First-principles data

Q: What does EAM (force field) give for Ni2Co5Fe(100) surface (space group I4/mmm) (slab thickness = 6.9 Å)?
A: The surface energy γ is 1.98 J m⁻².

Q: What does PET-OMat-S (machine-learned potential) give for Bi2Zn2Ca(11-20) surface (space group P-3m1) (slab thickness = 9.1 Å)?
A: The surface energy γ is 0.28 J m⁻².

Q: What does r2SCAN+rVV10 give for MoKPO5Cl(100) surface (space group P4/nmm) (slab thickness = 6.4 Å)?
A: The conduction band minimum below the vacuum level is 3.53 eV.

Q: What does r2SCAN+rVV10 give for CsHO(100) surface (space group Pnma) (slab thickness = 8.8 Å)?
A: The surface energy γ is 0.35 J m⁻².

Task: estimate the GGA-PBEsol result for Cu5PtNi5W (space group Cm).
Answer: energy relative to the composition-weighted average of WPt6Cu5 and WNi6Cu5 in their Cmmm forms -2.643 meV per atom

Task: estimate the AM05 result for InZr2 (space group Cmcm).
Answer: density of states within about 0.4 eV of the Fermi energy 1.051 states/eV per atom

Q: What does PBEsol+DMFT give for Mn3Al4 (space group I4/mmm)?
A: The largest screened d-shell local moment in the paramagnetic phase is 0.914 μ_B and the max. instantaneous d moment is 2.074 μ_B.

Q: What does SCAN give for Al3PAsSb (space group C222) (remark: doubtful: it includes the strain energy of another functional's geometry)?
A: The E_form is -0.47 eV per atom.